Simulation summary

Formula & Space group & System & Method & Result & experiment \\
\hline
InAl2As2Sb & P3m1 & - & r²SCAN & formation energy -0.38 eV/atom & - \\
IrRhAl4 & I4/mmm & - & LAK & average DOS within approximately ±0.4 eV of the Fermi level 0.299 states/eV per atom & - \\
Li2AgP & P6_3/mmc & Cd_Li defect, 6.25% Cd doping & r²SCAN & length of lattice vector a 4.347 angstrom; cell length c 7.681 angstrom; ⟨dNN⟩ (dopant site, 11-fold coordination) 2.910 angstrom; relative variation of the volume per atom 1.688 % & - \\
rutile SnO2 & P42/mnm & (100) surface, 7.2 Å film & PW91 & electron affinity 6.33 eV & SnO2 (P42/mnm): electron affinity = 4.5 eV \\